Formula & Case & Theory & Result \\
\hline
P21/c Hf₀.₅Zr₀.₅O₂ & in-plane cell vectors of the polar phase's (011) plane scaled by -2% biaxial strain, own orientation of lowest energy, one special quasi-random Hf₁₆Zr₁₆O₆₄ cell & r2SCAN+rVV10 & ⟨Z*⟩ of Hf 5.21 e; ⟨Z*⟩ of Zr 5.28 e; ⟨Z*⟩ of O -2.62 e \\
P21/c HfO₂ & epitaxial constraint: polar phase (001), biaxial strain -2%, orientation chosen by lowest energy for this phase & r2SCAN+rVV10 & ⟨Z*⟩ of Hf 5.15 e; ⟨Z*⟩ of O -2.58 e \\